Calculated properties

## orthorhombic palladium disulfide
PBE0 results
ΔHf: -0.41 eV per atom
expt.: formation enthalpy -19 kcal/mol

## In4Se3 (Pnnm)
r2SCAN0 results
ΔHf: -0.63 eV per atom

## Tl2TeBr6 (P4/mnc)
r2SCAN+D3 results
remark: D3 may have made this false
ΔHf: -0.70 eV per atom

## platinous sulfide (P4_2/mmc)
vdW-DF-cx results
ΔHf: -0.41 eV per atom
expt.: formation enthalpy -83.7 kJ/mol (powder, 298 K)

## L21 VRu2Ge
vdW-DF-cx results
ΔHf: -0.36 eV per atom

## yttrium hexaboride (Pm-3m)
revPBE+D3 results
ΔHf: -0.42 eV per atom

## molybdenum oxide dichloride (C2/m)
DFT (r2SCAN) results
ΔHf: -1.52 eV per atom
expt.: formation enthalpy -126 kcal/mol (298 K)

## magnesium chromite (Cmcm)
optB88-vdW results
ΔHf: -2.42 eV per atom
expt.: MgCr2O4 (Fd-3m): formation enthalpy -1771.1 kJ/mol (298 K)

## bismuthinite (Bi2S3) (Pnma)
revPBE+D3 results
ΔHf: -0.49 eV per atom
expt.: formation enthalpy -34.2 kcal/mol (298 K)

## rutile tin(IV) oxide
B3LYP results
ΔHf: -1.66 eV per atom
expt.: formation enthalpy -580.7 kJ/mol, or -2.006 eV/atom (tetragonal, 298 K)

## scheelite-type CaMoO4 (I41/a)
HSE06+D3 results
ΔHf: -2.56 eV per atom
expt.: formation enthalpy -1546 kJ/mol (tetragonal, 298 K)

## zincblende magnesium monosulfide
r2SCANh results
ΔHf: -1.68 eV per atom
expt.: MgS (Fm-3m): formation enthalpy -346 kJ/mol (298.15 K)